Computed values

crystal & space group & functional & avg. distance from P to its 2 NNs [Å] & avg. distance from As to its 2 NNs [Å] \\
\hline
Ga₄B₂N₄AsP & Cm & DFT-HSE06 & 1.985 & 2.062 \\
Cs2Rb2Au2AsP & Pm & DFT-r2SCAN & 2.389 & 2.513 \\
MgAs₃P & Pc & DFT-HSE06 & 2.309 & 2.372 \\
ordered HgAs₁.₅P₀.₅ & Pc & DFT-r2SCAN & 2.332 & 2.394 \\